Computed values

Q: What does r²SCAN give for Al on Si's site next to interstitial H in β-Si3N4 in P63/m (in its lowest form at each charge) (remark: the pair may not be bound; not checked against measurements)?
A: The transition level above valence band (0/-2) is 3.35 eV, the pressure coefficient of the transition level's height above the valence band (0/-2) is 10 meV/GPa and the pressure coefficient of the transition level's depth below the conduction band (0/-2) is 5 meV/GPa.

Task: estimate the LDA on r2SCAN+rVV10 geometries result for an M-phase (P21/c) ZrO₂ (100) film with 6 layers of metal ions and vacuum on both sides (H₂O coverage of 3 per 28 Å² on each side) (remark: the same calculation in r2SCAN+rVV10 missed its lab check).
Answer: surface energy (mean of both faces, relative to the crystal and free H2O at 0 K) -0.93 J/m2 and energy change from the bare film (per H2O taken up, negative if favorable) -1.584 eV